DFT results

Within PBE+U, cubic Ag12GdNi (Fm-3c, #226) is found to have a total magnetic moment per atom of 0.55 μB per atom. Within DFT-PBEsol, Zr3Si5C4Ge4 (Pm) is found to have a mean first-shell distance at the Zr site of 2.313 Å. orthorhombic CuFe3 (Cmmm, #65) was studied in DFT (LDA), where its total magnetic moment per atom equals 1.34 μB per atom. Within DFT-PBEsol, orthorhombic Re3W (Pmma, #51) is found to have a crystallographic density D_x of 20.59 g/cc, a nearest-neighbor distance averaged over all atoms of 2.627 Å, an a of 3.099 Å, a lattice constant b of 4.387 Å, a lattice parameter c of 8.811 Å and an average distance from the Re site to its 8 nearest neighbors of 2.697 Å. Within DFT-PBEsol, tetragonal lanthanum disilicide (I4/mmm, #139) is found to have an ab-plane ρ × λ of 17.46 10⁻¹⁶ Ω m² and a ρ_0 × λ (∥ c) of 11.56 10⁻¹⁶ Ω m². TiGeO4 (F-43m) (on the lattice of SiGeO4) was studied in MACE-MPA-0 (machine-learned potential) (remark: without LO-TO splitting), where its top zone-centre optical mode equals 1285 1/cm. cubic CeNi4Zr (F-43m, #216) (ε_[111] = +2%, uniaxial) was studied in DFT (LDA), where its electronic density of states near the Fermi level (within about 0.2 eV) equals 1.496 states/eV per atom, its E_strained − E_unstrained equals 3.032 meV per atom and its axial stress under uniaxial loading (tensile positive) equals 3.600 GPa. tetragonal molybdenum iron boride (P4/mbm, #127) (ε_[100] = +2%, uniaxial) was studied in DFT-PBEsol, where its electronic density of states near the Fermi level (within about 0.2 eV) equals 0.541 states/eV per atom, its spin polarization ratio near the Fermi energy equals -30.73 %, its largest atomic spin magnetic moment equals 1.624 μ_B, its E_strained − E_unstrained equals 4.100 meV per atom and its axial stress under uniaxial loading (tensile positive) equals 6.386 GPa. Within DFT-PBE, monoclinic copper antimony disulfide (C2/c, #15) is found to have an average electron effective mass of 0.58 m_0. Al2AsSb (R3m) was studied in DFT (r2SCAN), where its calculated band-gap energy equals 0.89 eV. LaAuAl3 (I4mm) (at 6 GPa) was studied in DFT-PBEsol, where its cell volume per atom equals 19.3 Å^3/atom. Within DFT-PBEsol, monoclinic Sb2Se5Sn2 (Cm, #8) ((001)-plane biaxial strain: +2.4%, cell clamped out of plane) is found to have an average in-plane stress (tensile positive) of 2.345 GPa.